Simulation summary

1. CaGa3Al [I4mm], P = 2 GPa: PBEsol+D3(BJ) N(E) within ~0.2 eV of EF 0.186 states/eV per atom
2. L12 VRh3, +1.5% [111] uniaxial strain, lateral dimensions fixed: r2SCAN meta-GGA N(E) within ~0.2 eV of EF 0.566 states/eV per atom, mean magnitude of the group velocity on the Fermi surface 5.026 10⁵ m/s, strain energy 5.104 meV/atom, uniaxial stress (tension positive) 7.918 GPa
3. MgTa2Zr [P4mm], cell parameters taken from MgHf2Zr: WC N(E) within ~0.2 eV of EF 1.354 states/eV per atom, mean magnitude of the group velocity on the Fermi surface 2.114 10⁵ m/s
4. Zr5Mo [C2/m]: WC N(E) within ~0.2 eV of EF 1.332 states/eV per atom
5. MgTiTa [P4/nmm]: TPSS N(E) within ~0.2 eV of EF 0.932 states/eV per atom
6. Ga3AlN3As [Pm], -2.4% (001) biaxial strain: vdW-DF-cx N(E) within ~0.2 eV of EF 0.068 states/eV per atom
7. Ba2SnSbO6 [Fm-3m]: LDA (VWN) N(E) within ~0.2 eV of EF 0.084 states/eV per atom
8. MgZr3 [I4/mmm], -0.75% (001) biaxial strain: HSE06 hybrid DFT (remark: doubtful: the average over energy may be far from the value at the Fermi level itself, and can even change the other way) N(E) within ~0.2 eV of EF 0.586 states/eV per atom
9. CsVI6 [C2/m]: TASK N(E) within ~0.2 eV of EF 0.779 states/eV per atom, electron spin polarization in an energy window around EF 50.37 %, maximum atom-resolved spin moment 1.879 μ_B
10. LaPt5 [P6/mmm]: WC N(E) within ~0.2 eV of EF 0.647 states/eV per atom
11. Zr2AgAl [Pmm2], cell parameters taken from Zr2AgIn: DFT (PBEsol) N(E) within ~0.2 eV of EF 0.784 states/eV per atom, mean magnitude of the group velocity on the Fermi surface 2.895 10⁵ m/s, direction-averaged Drude plasma frequency 3.540 eV, ⟨ρλ⟩ (orientational average) 15.01 10⁻¹⁶ Ω m²
12. Ir2Ni [P-3m1], +2% [11-20] uniaxial strain: HISS N(E) within ~0.2 eV of EF 0.430 states/eV per atom, electron spin polarization in an energy window around EF 15.99 %, maximum atom-resolved spin moment 1.376 μ_B, strain energy 8.560 meV/atom, uniaxial stress (tension positive) 9.714 GPa
13. Cu3In [Pm-3m]: DFT (PBEsol) N(E) within ~0.2 eV of EF 0.286 states/eV per atom, mean magnitude of the group velocity on the Fermi surface 11.52 10⁵ m/s, direction-averaged Drude plasma frequency 8.823 eV, ⟨ρλ⟩ (orientational average) 7.585 10⁻¹⁶ Ω m²
14. Mg4PtCu [I422]: DFT-LDA (remark: doubtful) N(E) within ~0.2 eV of EF 0.439 states/eV per atom
15. TiNi5Al4 [P4/mmm]: vdW-DF3-opt2 N(E) within ~0.2 eV of EF 0.668 states/eV per atom
16. MgLuPt2Al2 [P-3m1], cell parameters taken from MgLaPt2Al2: rev-vdW-DF2 N(E) within ~0.2 eV of EF 0.505 states/eV per atom